First-principles data

[WC] Zr3InC (space group Cmcm, no. 63), Ga substituting for In, 1 of 6 replaced (remark: doubtful: it includes the strain energy of another functional's geometry): ΔE_sub = -0.43 eV
[SCAN] Ca8BiSb5 (space group I-4), Al substituting for Sb (site 1 of 2), 1 in 10 (remark: doubtful: it includes the strain energy of another functional's geometry): ΔE_sub = 1.94 eV
[r2SCAN] V6RhCu (space group Pm-3), Fe substituting for Rh, 1 in 4: ΔE_sub = 1.13 eV
[HSE06] LaNiAl (space group P21/c), Si substituting for Al, 1 in 8 (remark: doubtful: it includes the strain energy of another functional's geometry): ΔE_sub = -0.57 eV
[rSCAN] A15 V3Si (space group Pm-3n), Be substituting for Si, 1 in 8 (remark: doubtful: it includes the strain energy of another functional's geometry): ΔE_sub = 2.25 eV
[LDA] rock-salt SnSe (space group Fm-3m), Zn substituting for Sn, 1 in 16 (remark: doubtful: it includes the strain energy of another functional's geometry): ΔE_sub = 0.53 eV
[PBEsol] CrFe2AlB4 (space group Pmmm, no. 47), Ga substituting for Al, 1 of 4 replaced: ΔE_sub = 0.70 eV
[MACE-MPA-0 (machine-learned potential)] Yb7Au3 (space group P6_3mc, no. 186), Ca substituting for Yb (site 1 of 3), 1 of 28 replaced: ΔE_sub = 0.07 eV
[r2SCAN+D4] ZnBF5 (space group C2/c), Bi substituting for Zn, 1 in 4 (remark: doubtful: it includes the strain energy of another functional's geometry): ΔE_sub = 2.23 eV
[MACE-MPA-0 (machine-learned potential)] Ti2Sn (space group P6_3/mmc, no. 194), Lu substituting for Ti (11-fold site), 1 of 24 replaced: ΔE_sub = 0.65 eV
[r2SCAN] D022 NbPd3, Li substituting for Pd (site 2 of 2), 1 of 27 replaced: ΔE_sub = 0.75 eV
[r2SCAN] Mn2CoGe (space group F-43m), Pd substituting for Co, 1 in 8 (remark: doubtful: the cells may be in different spin or electronic states, so their differences needn't come from the stated change): ΔE_sub = -1.26 eV
[r2SCAN+D3(BJ)] Zr2Br5Cl (space group Amm2, no. 38), Nb substituting for Zr, 1 of 8 replaced: ΔE_sub = 2.66 eV
[HSE06] 1T-TiS2 (space group P-3m1), Li substituting for Ti, 1 in 9 (remark: doubtful: it includes the strain energy of another functional's geometry): ΔE_sub = 5.82 eV
[LDA] infinite-layer SrCuO2, Rh substituting for Sr, 1 of 8 replaced (remark: doubtful: it includes the strain energy of another functional's geometry): ΔE_sub = 6.49 eV
[PBEsol] stannite Cu2CdSnS4 (space group I-42m, no. 121), Bi substituting for Cd, 1 of 4 replaced: ΔE_sub = 1.94 eV
[LDA] KNaNb2O6 (space group Pm, no. 6), Sr substituting for K, 1 of 4 replaced (remark: doubtful: it includes the strain energy of another functional's geometry): ΔE_sub = -2.88 eV
[PET-OMat-S+D3(BJ) (machine-learned potential)] RbKSn2Bi2 (space group P3m1, no. 156), Te substituting for Bi (site 2 of 2), 1 of 8 replaced: ΔE_sub = -0.45 eV
[r2SCAN] Cu2HgSnS2Te2 (space group Fmm2, no. 42), Ag substituting for Hg, 1 of 4 replaced: ΔE_sub = 0.01 eV
[r2SCAN-L] FrAlGe (space group P4/nmm), As substituting for Ge, 1 in 8 (remark: doubtful: it includes the strain energy of another functional's geometry): ΔE_sub = -0.84 eV
[HSE06] zircon LuVO4, Na substituting for Lu, 1 of 6 replaced (remark: doubtful: it includes the strain energy of another functional's geometry): ΔE_sub = 11.37 eV
[r2SCAN] Cu3SbS4 (space group Pmn2_1, no. 31), Bi substituting for S (site 3 of 3), 1 of 16 replaced: ΔE_sub = 1.45 eV
[HSE06] Ca2GaGeAs (space group P2_1/m, no. 11), P substituting for Ge, 1 of 6 replaced: ΔE_sub = -0.35 eV
[r2SCAN] FrRbSb3 (space group Fmmm, no. 69), P substituting for Sb (site 1 of 2), 1 of 18 replaced: ΔE_sub = 0.13 eV
[PBEsol] NbW3Mo2C3 (space group P3m1, no. 156), Mn substituting for Nb, 1 of 4 replaced: ΔE_sub = 1.30 eV
[r2SCAN+rVV10] Zr6VSb2 (space group P31m, no. 157), Pb substituting for Sb, 1 of 6 replaced: ΔE_sub = 1.28 eV
[r2SCAN+D4] cubic K3Bi, Si substituting for Bi, 1 of 8 replaced: ΔE_sub = 3.13 eV
[HSE06] Ga2Te5 (space group I4/m), W substituting for Te (4-fold site), 1 in 20: ΔE_sub = 2.57 eV
[AM05] FrKCl2 (space group R-3m, no. 166), Ba substituting for K, 1 of 7 replaced (remark: doubtful: it includes the strain energy of another functional's geometry): ΔE_sub = 0.44 eV
[r2SCAN+rVV10] rock-salt YN (space group Fm-3m), Ir substituting for Y, 1 in 16: ΔE_sub = 5.90 eV
[LDA] TaSi2 (space group P3112), Ge substituting for Ta, 1 in 9 (remark: doubtful: it includes the strain energy of another functional's geometry): ΔE_sub = 4.37 eV
[HSE06] Y8P3Te4Se (space group R-3m, no. 166), Lu substituting for Y (next to 3 P and 3 Te), 1 of 16 replaced: ΔE_sub = 0.36 eV